Calculated properties

With MACE-MPA-0 (machine-learned potential), we obtain for a neutral Si vacancy (V_{Si}) (site 4 of 4) in Si2CGe (Pmc21) (32-atom supercell, referenced to the pure elements) (remark: doubtful: it relaxed to a cell whose proportions differ from the given one's by over 8%) a formation enthalpy of 1.10 eV.
With DFT-r2SCAN, we obtain for a neutral O self-interstitial (O_{i}) in B-Ta2O5 (C2/c) (in the tantalum-rich limit, using a cell of 28 atoms) a formation enthalpy of 6.20 eV.
With SevenNet-0 (machine-learned potential), we obtain for a neutral Al vacancy (V_{Al}) (next to 4 Al, 4 Nb and 4 Ni) in Al4Ni2MoNb (P-4m2) (32-atom supercell, referenced to the pure elements) a formation enthalpy of 1.80 eV.
Calculations on a neutral Zn-on-Co antisite defect (Zn_{Co}) in ZnCoZr2 (P4/mmm) (32-atom supercell, referenced to the pure elements) with DFT-r2SCAN yield a formation enthalpy of 0.06 eV.
Calculations on a neutral Ge vacancy (V_{Ge}) (site 2 of 2) in Zn2KRb3Ge2 (Pm) (32-atom supercell, referenced to the pure elements) with vdW-DF2 (remark: doubtful: it includes the strain energy of another functional's geometry) yield a formation enthalpy of 1.84 eV.
With DFT (LDA), we obtain for a neutral Y vacancy (V_{Y}) (next to 1 Ag, 12 Ni and 3 Y) in AgNi8Y3 (Cm) (36-atom supercell, referenced to the pure elements) (remark: doubtful: it includes the strain energy of another functional's geometry) a formation enthalpy of 3.08 eV.
Calculations on a neutral S-on-Te antisite (next to 3 Hg and 1 Zn) in HgZn2STe2 (P3m1) (24-atom cell, from the pure elements) with DFT-HSE06 (remark: doubtful: it includes the strain energy of another functional's geometry) yield a formation enthalpy of -0.37 eV.
Calculations on a neutral Sc vacancy (V_{Sc}) (site 3 of 3) in In2Sc3YN6 (C2) (36-atom supercell, referenced to the pure elements) with BLYP (remark: doubtful: it includes the strain energy of another functional's geometry) yield a formation enthalpy of 8.42 eV.
Calculations on a neutral S vacancy (V_{S}) (next to 2 Pd and 1 S) in PdPtS4 (P21/c) (24-atom supercell, referenced to the pure elements) with SevenNet-0 (machine-learned potential) (remark: doubtful: it includes the strain energy of another functional's geometry) yield a formation enthalpy of 1.02 eV.
Calculations on a neutral K vacancy (8-fold site) in K2P3 (Fddd) (40-atom cell, P-rich) with DFT-HSE06 (remark: doubtful: it includes the strain energy of another functional's geometry) yield a formation enthalpy of 0.81 eV.
With DFT-HSE06, we obtain for a neutral Al vacancy (V_{Al}) in a sheet of AlGeTe3 (40-atom supercell, referenced to the pure elements) (remark: doubtful: it includes the strain energy of another functional's geometry) a formation enthalpy of 3.99 eV.
Calculations on a neutral Pd vacancy (next to 4 La and 8 Pd) in LaPd6In (P4/mmm) (32-atom cell, from the pure elements) with r²SCAN+SOC yield a formation enthalpy of 1.11 eV.